First-principles data

compound, space group, functional, Tc (μ* = 0.10) [K], Tc (μ* = 0.16) [K]
La5PtSe4, I4/mmm, PBEsol+SOC, 0.00, 0.00
AlB2-type ZrB2, P6/mmm, r2SCAN, 0.00, 0.00